At the rev-vdW-DF2 level, the elementary step CF* -> C* + F* on the Ir(100) surface shows a C-F distance in the transition state (breaking bond) of 1.84 Å, a magnitude of the transition state's imaginary frequency (rigid slab) of 292 cm-1, a net Bader charge on the adsorbate in the transition state of -0.84 e and a zero-point correction to the forward barrier of -0.05 eV.